V(B)^0 in tetragonal W3B2 in #127 (30-atom supercell) was studied in r2SCAN, where its mean density of states in a window of roughly ±0.4 eV centred on E_F equals 0.411 states/eV per atom.
Within r2SCAN, Al(Sn) (10-fold site) in hexagonal Pt2Sn3 in #194 (Al doping level: 4.17%) is found to have a mean density of states in a window of roughly ±0.4 eV centred on E_F of 0.299 states/eV per atom.
Within vdW-DF2, V(Mg)^0 (next to 10 Mg) in triclinic SrMg11Ni in #2 (26-atom supercell) is found to have a mean density of states in a window of roughly ±0.4 eV centred on E_F of 0.552 states/eV per atom.
Within HSE06, Mg substituting for Al in Mn2AlB2 MAB phase in Cmmm (1 in 5) (remark: doubtful: it relaxed to a cell whose proportions differ from the given one's by over 8%) is found to have a mean density of states in a window of roughly ±0.4 eV centred on E_F of 0.203 states/eV per atom, a spin polarization ratio near the Fermi energy of -1.08 %, a net magnetic moment of the simulation cell (spin only) of 31.66 μ_B and a maximum spin magnetic moment on a single atom of 3.402 μ_B.
hexagonal Co5Ge3 in #193 was studied in HSE06, where its mean density of states in a window of roughly ±0.4 eV centred on E_F equals 0.214 states/eV per atom, its spin polarization ratio near the Fermi energy equals -19.72 % and its maximum spin magnetic moment on a single atom equals 1.615 μ_B.
Within HSE06, Cd(Pd) in tetragonal Be12Pd in #139 (sublattice concentration 1/4) is found to have a mean density of states in a window of roughly ±0.4 eV centred on E_F of 0.164 states/eV per atom.
orthorhombic SrHgPb in #36 was studied in PBEsol, where its mean density of states in a window of roughly ±0.4 eV centred on E_F equals 0.241 states/eV per atom.
Rh(Nb) in Nb (niobium) (sublattice concentration 1/32) was studied in HSE12, where its mean density of states in a window of roughly ±0.4 eV centred on E_F equals 1.014 states/eV per atom.